First-principles data

hafnon (hafnium silicate), nearest-neighbor P_{Si}–Y_{Hf} pair, charge -2, atom: Y with 8 O at 2.22 to 2.39 Å, part of the defect
functional: DFT (r2SCAN)
ground-state partial charge on yttrium from Bader analysis: 2.29 e

tungsten carbide [P6̄m2, hexagonal], Y diffusion by exchange with a vacancy, on the W sublattice, in a pair with one W vacancy
functional: DFT (r2SCAN)
q_Bader(Y) at the transition state: 1.66 e
transition-state yttrium magnetic moment: 0 μ_B
transition-state relaxation volume: 8.4 Å3
closest Y-C contact in the saddle-point configuration: 2.27 Å
closest Y-W contact in the saddle-point configuration: 2.87 Å

Mo₃Al [Pm3̄n, cubic], Y diffusion by exchange with a vacancy, on the Mo sublattice, in a pair with one Mo vacancy
functional: DFT (r2SCAN)
q_Bader(Y) at the transition state: 1.19 e
transition-state yttrium magnetic moment: 0 μ_B
transition-state relaxation volume: 9.7 Å3
closest Y-Mo contact in the saddle-point configuration: 2.57 Å
closest Y-Al contact in the saddle-point configuration: 2.82 Å